Simulation summary

crystal & symmetry & case & theory & remark & cell spin magnetic moment [μ_B] & maximum local spin moment [μ_B] \\
\hline
Sb2FeGaO6 & R3 & Ge substituting for Sb (site 2 of 2), 1 in 6 & PBE & - & 14 & 3.927 \\
YSi$_2$TaO$_8$ & No. 119 & neutral interstitial H atom, periodic cell with 36 atoms & WC & - & 1 & 0.311 \\
InGaSe$_2$ & - & Zn replacing In in a sheet, 1 out of 9 & PBE & doubtful & 0.500 & 0.055 \\
WMoS$_2$Se$_2$ & No. 156 & Sb replacing Se (next to 3 W), 1 out of 8 & LDA & doubtful & 0.000 & 0.000 \\
cubic BaCl$_2$ & - & K replacing Ba, with 12.5% potassium & rSCAN & doubtful: the moment doesn't fit the electron count, so bands are partly filled on this k-mesh & 0.783 & 0.068 \\
Zn4SO3 & P-43m & N substituting for O, 1 in 12 & PBE & - & 1 & 0.326 \\
RbCuO & No. 139 & N replacing O, with 8.33% nitrogen & PBEsol & - & 1 & 0.319 \\
TiBr3 & R-3 & Mn substituting for Ti, 25% Mn & rev-vdW-DF2 & - & 7 & 4.270 \\
Ba$_3$SrH$_6$N$_2$Se$_{12}$ & No. 174 & P replacing Se (2-fold site), 1 out of 12 & revPBE+D3(BJ) & - & 1 & 0.902 \\
delafossite CuYO$_2$ & No. 166 & Cd replacing Cu, with 25% cadmium & r2SCAN & - & 1 & 0.161 \\
Ge7Si & P3m1 & Mn substituting for Si, 1 in 4 & SCAN & doubtful: the moment doesn't fit the electron count, so bands are partly filled on this k-mesh & 3.262 & 3.620 \\
Si$_2$GeN$_4$ & No. 11 & neutral missing Ge atom, periodic cell with 28 atoms & PBEsol & - & 3.976 & 0.738 \\